Computed values

crystal & space group & theory & theoretical min. direct gap [eV] \\
\hline
RbCoO$_{2}$ & No. 29 & PBE+U & 1.59 \\